Simulation summary

Crystal  Symmetry  System  Theory  Remark  Result
Ta2NbC3  P-3m1  -  r²SCAN+SOC  -  density of states within about 0.4 eV of the Fermi level 0.300 states/eV per atom
CeCo12B6  R-3m  neutral B-on-Co antisite (3-fold site), 38-atom cell  r²SCAN  doubtful  density of states within about 0.4 eV of the Fermi level 0.717 states/eV per atom; spin polarisation near the Fermi level -38.58 %; net spin moment of the cell 15.58 μB; largest spin moment on one atom 1.473 μB